Calculated properties

When Mn2Pd3Cu (P4/mmm) is calculated with DFT-r2SCAN (remark: not the ground state), the lattice constant a is 3.114 Å, the lattice constant c is 8.919 Å, the density is 9.457 g/cm³, the mean distance to the nearest neighbour is 2.645 Å and the mean distance from Pd to its 14 nearest neighbours is 2.833 Å.